| Formula | Space group | Case | Theory | Result |
|---|---|---|---|---|
| PaBr$_{4}$ | No. 141 | - | LDA | net magnetic moment 0.2 μB/atom |
| Nb$_{4}$Hf$_{4}$CN$_{7}$ | No. 38 | P = 5 GPa | GGA-PBEsol | theoretical band gap 0.0 eV |